molybdenum ditelluride in P-62c by r2SCAN+D4 => mass per unit volume 7.15 g/cm3, energy relative to competing phases 17 meV/atom; vs measured: MoTe2 (P63/mmc): density 7.7 g/cm³
In4SbAs3 in Pmn21 by r2SCAN+rVV10 => mass per unit volume 5.64 g/cm3, energy relative to competing phases 17 meV/atom, atomisation energy per atom 3.12 eV atom⁻¹
Cr22ReO68(PO4) in Pm by r2SCAN+rVV10 => mass per unit volume 3.18 g/cm3, energy relative to competing phases 65 meV/atom, atomisation energy per atom 4.77 eV atom⁻¹
Hf5Ta2C6O2 in P-3m1 by r2SCAN => mass per unit volume 12.04 g/cm3, energy relative to competing phases 82 meV/atom, atomisation energy per atom 8.08 eV atom⁻¹, density of states at the Fermi level 0.16 per eV per atom
BeAl2SnN4 in Pmn21 by r2SCAN => mass per unit volume 4.61 g/cm3, energy relative to competing phases 37 meV/atom, atomisation energy per atom 5.20 eV atom⁻¹
Co3NiCu8 in P-3m1 by r2SCAN => mass per unit volume 9.14 g/cm3, atomisation energy per atom 4.09 eV atom⁻¹, density of states at the Fermi level 0.42 per eV per atom
BaIrGe3 in Cmmm by r2SCAN => mass per unit volume 7.96 g/cm3, energy relative to competing phases 152 meV/atom, atomisation energy per atom 4.57 eV atom⁻¹, density of states at the Fermi level 0.42 per eV per atom
Ag3Si5As6 in I-43m by r2SCAN+rVV10 => mass per unit volume 5.28 g/cm3, energy relative to competing phases 69 meV/atom, atomisation energy per atom 3.73 eV atom⁻¹
LiSrCu7Mn3Ge4Se16 in P1 by r2SCAN => mass per unit volume 5.07 g/cm3, energy relative to competing phases 54 meV/atom, atomisation energy per atom 3.57 eV atom⁻¹
silver metagermanate in Cmc21 by r2SCAN => mass per unit volume 6.36 g/cm3, energy relative to competing phases 55 meV/atom, atomisation energy per atom 3.96 eV atom⁻¹
sodium bismuth sulfide in I41/amd by r2SCAN => mass per unit volume 5.26 g/cm3, energy relative to competing phases 24 meV/atom, atomisation energy per atom 3.17 eV atom⁻¹
Rh3In5SiTe in Fmm2 by PBEsol => mass per unit volume 8.84 g/cm3, energy relative to competing phases 70 meV/atom, density of states at the Fermi level 0.24 per eV per atom
BaSrSF2 in Amm2 by r2SCAN => mass per unit volume 4.24 g/cm3, energy relative to competing phases 69 meV/atom, atomisation energy per atom 5.14 eV atom⁻¹
Y3Ni3Ir in R-3 by r2SCAN => mass per unit volume 8.09 g/cm3, energy relative to competing phases 153 meV/atom, atomisation energy per atom 5.16 eV atom⁻¹, density of states at the Fermi level 0.47 per eV per atom
Pb2Zr11N10 in P-3m1 by r2SCAN => mass per unit volume 7.98 g/cm3, atomisation energy per atom 6.75 eV atom⁻¹, density of states at the Fermi level 0.281 per eV per atom
Na3BiO4 in P2/c by r2SCAN+rVV10 => mass per unit volume 5.59 g/cm3, energy relative to competing phases -76 meV/atom, atomisation energy per atom 3.74 eV atom⁻¹
Ta3Ru8Al5 in P4/mmm by r2SCAN => mass per unit volume 10.85 g/cm3, energy relative to competing phases 11 meV/atom, atomisation energy per atom 6.57 eV atom⁻¹, density of states at the Fermi level 0.45 per eV per atom
Rb5CuPu6Cl36 in P3 by r2SCAN+U => mass per unit volume 3.37 g/cm3, energy relative to competing phases 77 meV/atom
Ca2MgTe3 in P63/mmc by r2SCAN+rVV10 => mass per unit volume 4.50 g/cm3, energy relative to competing phases 38 meV/atom, atomisation energy per atom 3.88 eV atom⁻¹
TlSr7Ag8SiO4(AsO4)7 in Cm by r2SCANh => mass per unit volume 5.62 g/cm3
SrMgCdP2 in Cm by PBEsol => mass per unit volume 4.16 g/cm3, energy relative to competing phases 5 meV/atom
Ta3Ir4Al2Sb3 in Fmm2 by r2SCAN+rVV10 => mass per unit volume 12.54 g/cm3, energy relative to competing phases 18 meV/atom, atomisation energy per atom 6.58 eV atom⁻¹
MoCoSi in P-62m by r2SCAN => mass per unit volume 8.05 g/cm3, energy relative to competing phases 54 meV/atom, atomisation energy per atom 5.38 eV atom⁻¹, density of states at the Fermi level 0.38 per eV per atom
RbSr5Cr8P8 in Amm2 by r2SCAN+rVV10 => mass per unit volume 4.02 g/cm3, energy relative to competing phases 19 meV/atom, atomisation energy per atom 3.88 eV atom⁻¹, density of states at the Fermi level 0.40 per eV per atom
Y4PtS2 in Cmcm by r2SCAN => mass per unit volume 6.12 g/cm3, energy relative to competing phases 12 meV/atom, atomisation energy per atom 5.73 eV atom⁻¹, density of states at the Fermi level 0.47 per eV per atom
Ac2MgSiN4 in P21/m by r2SCAN => mass per unit volume 7.82 g/cm3, energy relative to competing phases -2 meV/atom, atomisation energy per atom 5.44 eV atom⁻¹
Ti5W2O16 in C2/m by r2SCAN+rVV10 => mass per unit volume 5.16 g/cm3, energy relative to competing phases 49 meV/atom, atomisation energy per atom 6.75 eV atom⁻¹, density of states at the Fermi level 0.04 per eV per atom
MgBe3Te2Se2 in Pmn21 by r2SCAN => mass per unit volume 4.36 g/cm3, atomisation energy per atom 3.63 eV atom⁻¹
CsMo3Te3 in P63/m by r2SCAN+rVV10 => mass per unit volume 6.53 g/cm3, energy relative to competing phases -48 meV/atom, atomisation energy per atom 4.36 eV atom⁻¹
CsNa2Ti30Mo6N39 in P-3 by r2SCAN => mass per unit volume 5.78 g/cm3, atomisation energy per atom 6.25 eV atom⁻¹, density of states at the Fermi level 0.33 per eV per atom
rhombohedral cadmium titanate by r2SCAN+U => mass per unit volume 5.84 g/cm3, energy relative to competing phases -26 meV/atom; vs measured: density 5.8 g/cm³ (ilmenite)
Y6Hf7P14 in R-3 by r2SCAN => mass per unit volume 6.60 g/cm3, energy relative to competing phases 28 meV/atom, atomisation energy per atom 5.91 eV atom⁻¹, density of states at the Fermi level 0.24 per eV per atom